Simulation summary

| Formula | Space group | Case | Method | Remark | Result |
|---|---|---|---|---|---|
| (11-20) CaHgO2 surface | P63/mmc | 7.1 Å slab | HISS | doubtful: it includes the strain energy of another functional's geometry | surface energy 0.60 J/m2 |
| Cu3Si | Pmmn | - | vdW-DF2 | - | density of states N(E) averaged over approximately EF ± 0.4 eV 0.260 states/eV per atom |